trigonal Cd3Mg3Se5Te (P3m1, no. 156), -0.8% uniaxial strain along [0001] by HSE06 hybrid DFT -> theoretical Eg (direct) 1.408 eV, ΔE vs. the undeformed cell 0.313 meV/atom, uniaxial stress σ (positive in tension) -0.435 GPa
monoclinic S3Sb6Se2Te4 (Cm, no. 8), at 1.5 GPa by HISS+SOC -> theoretical Eg (direct) 0.288 eV
monoclinic Pb2SnSrTe4 (P2/m, no. 10) by HSE06 hybrid DFT -> theoretical Eg (direct) 0.991 eV
tetragonal AsB4P2Sb (P-4m2, no. 115) by HSE06 hybrid DFT -> theoretical Eg (direct) 1.480 eV, hole conductivity effective mass (directional harmonic mean) 0.248 m_e, arithmetic mean of the Voigt and Reuss shear moduli 137.4 GPa, modulus of elasticity (Hill average) 314.5 GPa, elastic tensor component C11 347.4 GPa, elastic tensor component C12 21.77 GPa